Simulation summary

[r2SCAN + transition-state theory with r2SCAN vibrations] CaSi in Cmcm, 0.2 atomic percent excess calcium (remark: this method missed its lab check on diffusion in compounds; uses lower magnetic states in which it wasn't relaxed; a lower path may exist): Arrhenius activation energy at 300 °C of the net-transport (not tracer) diffusivity of Ca (along c) = 1.46 eV, log10 of the net-transport (not tracer) diffusivity of Ca in cm²/s at 100 °C (along c) = -27.6, log10 of the net-transport (not tracer) diffusivity of Ca in cm²/s at 300 °C (along c) = -19.9, log10 of the net-transport (not tracer) diffusivity of Ca in cm²/s at 400 °C (along c) = -18.1, prefactor of the net-transport (not tracer) diffusivity of Ca (along c) = 8e-08 cm²/s, activation volume of the net-transport (not tracer) diffusivity of Ca (along c) = -0.77 atomic volumes
[PBEsol + transition-state theory with r2SCAN vibrations] Al4Ca in I4/mmm, stoichiometric composition (remark: the same calculation in r2SCAN missed its lab check on diffusion in compounds; a lower path may exist): Arrhenius activation energy at 300 °C of the net-transport (not tracer) diffusivity of Ca (in the basal plane) = 3.30 eV, log10 of the net-transport (not tracer) diffusivity of Ca in cm²/s at 100 °C (in the basal plane) = -43.5, log10 of the net-transport (not tracer) diffusivity of Ca in cm²/s at 300 °C (in the basal plane) = -28.9, log10 of the net-transport (not tracer) diffusivity of Ca in cm²/s at 400 °C (in the basal plane) = -24.5